tetragonal Au₂Pd₉Cr in P4/mmm
functional: DFT (PBEsol)
N(E) within ~0.4 eV of EF: 1.238 states/eV per atom
spin polarisation near the Fermi level: 20.74 %
highest spin magnetic moment among all atomic sites: 2.629 μB

S in I4/mmm
functional: LDA (VWN)
N(E) within ~0.2 eV of EF: 0.328 states/eV per atom
average band velocity magnitude at EF: 8.754 10⁵ m/s

hexagonal GaB₂ in P6/mmm
functional: HSE06 hybrid DFT
theoretical band gap: 0.00 eV

cubic SnNiCo in F-43m
functional: DFT (PBEsol)
remark: not the ground state
lowest ω_opt(Γ) (< 0 if imaginary): 163.6 cm⁻¹